First-principles data

With HSE06 on r2SCAN geometries, we obtain for an O atom (bonded to 1 In, 1 Ga and 1 Zn; 3.85 Å from the defect) at interstitial H (charge +1; as a hydroxyl; nearest metals In at 2.5 Å, In at 2.5 Å, Zn at 2.6 Å, In at 2.7 Å and In at 2.7 Å) in InGaZnO$_4$ in a low-density amorphous state at 4.75 g/cm³ (remark: such values missed their lab check; a learned potential made the glass) a ¹⁷O quadrupole coupling constant (C_Q) of 4.18 MHz.